Simulation summary

[hybrid DFT (HSE06)] cubic Y2O3, Al_{Y}–Al_{Y}, charge -1, spin 1/2, on the Y site with 6 O at a mean 2.28 Å and the Y site with 6 O at a mean 2.28 Å, about C1 symmetry, nucleus: Y with 6 O at 2.23 to 2.39 Å, 3.76 Å from the atom with the most spin (remark: hardly checked against measurements for such a metal; the orbital term is left out, and may be large; the isotropic part lacks core polarization): smallest-magnitude principal value of the ⁸⁹Y hyperfine tensor = -36.8 MHz, intermediate-magnitude principal value of the ⁸⁹Y hyperfine tensor = -38.2 MHz, largest-magnitude principal value of the ⁸⁹Y hyperfine tensor = -49.9 MHz
[hybrid DFT (HSE06)] o-HfO2 (Pca21), Zr_{Hf}–Y_{Hf}, charge +1, spin 1, about C1 symmetry, nucleus: Y with 7 O at 2.14 to 2.42 Å, part of the defect, 4.63 Å from the atom with the most spin (remark: the electron may be partly the host's own; the isotropic part lacks core polarization): smallest-magnitude principal value of the ⁸⁹Y hyperfine tensor = 0.08 MHz, intermediate-magnitude principal value of the ⁸⁹Y hyperfine tensor = -0.90 MHz, largest-magnitude principal value of the ⁸⁹Y hyperfine tensor = -2.33 MHz